Simulation summary

Calculations on a C atom (in C4H10Al; bonded to 2 H, C and Al, and to Ni of the surface) of reacted AlEt3 (split into C4H10Al (on Ni) and C2H5 (on Si)) on NiSi(010) (clean surface, Pnma indexing, b = shortest axis) (coverage 0.89 per nm²) with RPBE ΔSCF on r²SCAN+rVV10 geometries (remark: not checked against measurements; the thin slab distorts; the surface is metastable, as it has a lower form; other products may be lower) yield a core-level C 1s binding-energy shift (relative to C bonded to 2 H, C and Al in gaseous AlEt3, after adding the adsorbate-free surface's work function) of -1.06 eV.

Calculations on an O atom (neighbours Zn at 2.05 Å (which has 4 O), In at 2.15 Å (6 O), In at 2.21 Å (5 O), In at 2.27 Å (6 O); 2.4 Å from the defect) at an O vacancy (charge +2; the missing O was bonded to 4 In; nearest metals In at 2.2 Å, In at 2.4 Å, In at 2.4 Å, In at 2.4 Å and Zn at 3.6 Å) in a-InGaZnO (In:Ga:Zn = 5:1:3) with HSE06 on r²SCAN geometries (remark: such values missed their lab check; a learned potential made the glass) yield a ¹⁷O quadrupolar coupling constant C_Q of 2.72 MHz and a η_Q of 0.39.

Calculations on CuI(ad) + B(ad) → Cu(ad) + BI(ad) on Cu(111) with harmonic transition-state theory on r²SCAN+rVV10//rev-vdW-DF2 (remark: the same calculation in rev-vdW-DF2 missed its lab check on barriers; the saddle is only one stage's, and another may be higher; a lower minimum lies just before the saddle; DFT didn't follow the whole path) yield a common logarithm of the rate constant of the forward reaction in s⁻¹ per site, at 200 °C and unit coverages of 12.3, a common logarithm of the rate constant of the forward reaction in s⁻¹ per site, at 300 °C and unit coverages of 12.3 and a common logarithm of the rate constant of the forward reaction in s⁻¹ per site, at 400 °C and unit coverages of 12.3.

With ωB97X-D3(BJ), we obtain for the gas-phase oxidative addition Ir(C2H4)(acac) + H2O → IrH(C2H4)(acac)(OH) (acac: acetylacetonate) a d(O–H) of the broken bond in the product of 2.93 Å, a MBO of the broken O–H bond in the product of 0.02, a new Ir–O bond length in the product of 1.94 Å, a BO_Mayer(Ir–O) of the new bond in the product of 0.94, a new Ir–H bond length in the product of 1.53 Å and a BO_Mayer(Ir–H) of the new bond in the product of 0.96.

With r2SCAN meta-GGA, we obtain for an In atom (bonded to 5 O; 3.59 Å from the defect) at an O vacancy holding one H (charge +1; as H on metal; the missing O was bonded to 3 In; nearest metals In at 1.9 Å, In at 2.2 Å, In at 2.8 Å, In at 3.3 Å and In at 3.6 Å) in a-InGaZnO (In:Ga:Zn = 10:1:1) (remark: such values missed their lab check, which had only other elements; a learned potential made the glass) an indium-115 quadrupolar coupling C_Q of 161 MHz and a η_Q of 0.79.

With transition-state theory on optB88-vdW//r²SCAN+rVV10, we obtain for MoOCl4 adsorbed on Al2O3 (amorphous, bare surface) (1.11 nm² cell) (remark: not checked against measurements; one patch of a glass that a learned potential made; the adsorbed molecule has a nearly broken bond) an Arrhenius activation energy of molecular desorption at 250 °C of 2.14 eV, a common logarithm of k_des in s⁻¹ for the molecularly adsorbed species leaving intact at 150 °C of -7.9, a common logarithm of k_des in s⁻¹ for the molecularly adsorbed species leaving intact at 250 °C of -3.0, a common logarithm of k_des in s⁻¹ for the molecularly adsorbed species leaving intact at 350 °C of 0.3 and a common logarithm of k_des in s⁻¹ for the molecularly adsorbed species leaving intact at 450 °C of 2.7.

Calculations on the third transition state in the aqueous cleavage of the Si-O bond of Si(OH)3-OAl(OH)3⁻ (a cluster model of a silicate of Al) by water (helped by H3PO4) (3 further explicit waters, etchant at 1 mol/L, associative path; at this point: Si-O breaks) with ωB97M-V/SMD//B3LYP-D4 yield a Si–O(leaving group) Wiberg bond index of 0.23, a central Si atomic charge (IAO) of 1.90 e and an IAO partial charge of the leaving oxygen atom of -0.91 e.

With optB88-vdW//r²SCAN+rVV10, we obtain for the reaction Ru(tmm)(CO)3 → Ru(tmm)(CO)2* + CO (Ru(tmm)(CO)3 = tricarbonyl(trimethylenemethane)ruthenium) on fluorine-functionalized amorphous SiO2 at a coverage of 4.1 F/nm² (1.45 nm² cell) (remark: r2SCAN+rVV10 missed its lab check on barriers; a lower path may exist; one patch of a glass that a learned potential made; the slab has a lower form) a reaction barrier from the adsorbed state of 2.14 eV and an apparent activation energy relative to the separated reactants of 1.23 eV.